individual Co atom on the (110) surface of Ag | r2SCAN+rVV10 (remark: this method missed its lab check on metal adatoms; the adatom is metastable, as it's lower once it enters or rearranges the surface) | Ead, free-atom reference (negative for exothermic adsorption) -3.291 eV
individual Hf atom on the (0001) surface of Mg | GGA-PBEsol (remark: the same calculation in r2SCAN+rVV10 missed its lab check on metal adatoms; a lower site may have been missed; the adatom is partly embedded, or the surface buckles under it) | Ead, free-atom reference (negative for exothermic adsorption) -2.960 eV
individual Cr atom on the (111) surface of Rh | RPBE (remark: the same calculation in r2SCAN+rVV10 missed its lab check on metal adatoms; functionals disagree on its spin) | Ead, free-atom reference (negative for exothermic adsorption) -2.730 eV
individual chromium adatom on the surface of monolayer 1T-SnS₂ | GGA-PBEsol (remark: the same calculation in r2SCAN+rVV10 missed its lab check on metal adatoms; a closer site of lower spin may have been missed; the program warned about an electronic state) | Ead, free-atom reference (negative for exothermic adsorption) -3.830 eV
isolated Sn adatom on F-covered Si(111) (F bound 1:1 to the top-layer Si atoms) | HSE06+D3(BJ)//r2SCAN+rVV10 (remark: the same calculation in r2SCAN+rVV10 missed its lab check on metal adatoms; the adatom is metastable, as it's lower once it enters or rearranges the surface; an idealized termination) | Ead, free-atom reference (negative for exothermic adsorption) -1.018 eV
one Pt ad-atom on Pt(111) covered by 1.0 ML of pseudomorphic Ru | GGA-PBEsol (remark: the same calculation in r2SCAN+rVV10 missed its lab check on metal adatoms; the added element's arrangement is assumed) | Ead, free-atom reference (negative for exothermic adsorption) -6.595 eV
Bi/GaN(10-10) (single adatom, bare surface) | r2SCAN+rVV10 (remark: this method missed its lab check on metal adatoms) | Ead, free-atom reference (negative for exothermic adsorption) -2.099 eV
isolated Ag adatom on Ta(110) under 1.5% biaxial tensile strain | RPBE (remark: the same calculation in r2SCAN+rVV10 missed its lab check on metal adatoms) | Ead, free-atom reference (negative for exothermic adsorption) -2.590 eV
a single W adatom on Al(111) with In in a quarter of its top layer | RPBE (remark: the same calculation in r2SCAN+rVV10 missed its lab check on metal adatoms; the adatom is metastable, as it's lower once it enters or rearranges the surface; functionals disagree on its spin; the added element's arrangement is assumed) | Ead, free-atom reference (negative for exothermic adsorption) -4.508 eV
individual Rh atom on the (0001) surface of Zn | RPBE (remark: the same calculation in r2SCAN+rVV10 missed its lab check on metal adatoms; the adatom is partly embedded, or the surface buckles under it) | Ead, free-atom reference (negative for exothermic adsorption) -3.951 eV
W/wurtzite ZnO(10-10) (single adatom, bare surface) | HSE06+D3(BJ)//r2SCAN+rVV10 (remark: the same calculation in r2SCAN+rVV10 missed its lab check on metal adatoms; the adatom is metastable, as it's lower once it enters or rearranges the surface; the program warned about an electronic state) | Ead, free-atom reference (negative for exothermic adsorption) -2.914 eV
a single Al adatom on monolayer WS2 under 3% of biaxial tension | rev-vdW-DF2 (remark: the same calculation in r2SCAN+rVV10 missed its lab check on metal adatoms) | Ead, free-atom reference (negative for exothermic adsorption) -1.449 eV
individual sulfur adatom on the surface of monolayer 1T-PtSe₂ | GGA-PBEsol (remark: not checked against measurements) | Ead, free-atom reference (negative for exothermic adsorption) -2.404 eV
a single Sn adatom on Au(111) | RPBE (remark: the same calculation in r2SCAN+rVV10 missed its lab check on metal adatoms) | Ead, free-atom reference (negative for exothermic adsorption) -2.977 eV
a single Co adatom on bare rutile TiO2(110) | HSE06+D3(BJ)//r2SCAN+rVV10 (remark: the same calculation in r2SCAN+rVV10 missed its lab check on metal adatoms; the adatom is metastable, as it's lower once it enters or rearranges the surface; the program warned about an electronic state; may depend on the cell and k-mesh; depends on the slab's thickness) | Ead, free-atom reference (negative for exothermic adsorption) -1.957 eV
a single Pt adatom on Ti(0001) under 1.5% of biaxial tension | RPBE (remark: the same calculation in r2SCAN+rVV10 missed its lab check on metal adatoms) | Ead, free-atom reference (negative for exothermic adsorption) -6.559 eV
individual B atom on the (10-10) surface of Ru | GGA-PBEsol (remark: not checked against measurements) | Ead, free-atom reference (negative for exothermic adsorption) -7.040 eV
individual sulfur adatom on the surface of monolayer 1T-PtS₂ | HSE06+D3(BJ)//r2SCAN+rVV10 (remark: not checked against measurements) | Ead, free-atom reference (negative for exothermic adsorption) -2.351 eV
Fe/AlN(10-10) (single adatom, bare surface) | rev-vdW-DF2 (remark: the same calculation in r2SCAN+rVV10 missed its lab check on metal adatoms) | Ead, free-atom reference (negative for exothermic adsorption) -2.538 eV
Pd_1 on monolayer WSe₂ | r2SCAN+rVV10 (remark: this method missed its lab check on metal adatoms) | Ead, free-atom reference (negative for exothermic adsorption) -2.251 eV
Y adatom on θ-TaN(0001) with 1 ML NH at the next N sites | rev-vdW-DF2 (remark: the same calculation in r2SCAN+rVV10 missed its lab check on metal adatoms; it has partly or wholly broken a bond of the surface; an idealized termination) | Ead, free-atom reference (negative for exothermic adsorption) -5.548 eV
isolated Al adatom on Mo(110) under 3% biaxial tensile strain | r2SCAN+rVV10 (remark: this method missed its lab check on metal adatoms) | Ead, free-atom reference (negative for exothermic adsorption) -4.324 eV
individual F atom on the (110) surface of Nb | r2SCAN+rVV10 (remark: not checked against measurements) | Ead, free-atom reference (negative for exothermic adsorption) -5.905 eV
a single Al adatom on Cu(110) under 1.5% of biaxial tension | GGA-PBEsol (remark: the same calculation in r2SCAN+rVV10 missed its lab check on metal adatoms) | Ead, free-atom reference (negative for exothermic adsorption) -4.162 eV